Simulation summary

Rb2TiSe2S [P-1, no. 2] by r2SCAN+rVV10 shifted to the HSE06 gap -> calculated excess of the optical onset over the energy gap 0.10 eV, optical absorption edge at 10 μm⁻¹ (direct transitions only) 3.12 eV, optical absorption coefficient for vertical transitions at a wavelength of 589 nm 0.00 per μm, η_max of an ideal 0.5 μm thick solar cell (direct transitions only) 14.8 %
Ta4Nb2Fe7 [R-3m, no. 166] by r2SCAN meta-GGA -> Fermi-level DOS projected onto Ta 5d orbitals (per eV per Ta atom) 0.67, Fermi-level DOS projected onto Nb 4d orbitals (per eV per Nb atom) 1.23, Fermi-level DOS projected onto Fe 3d orbitals (per eV per Fe atom) 0.58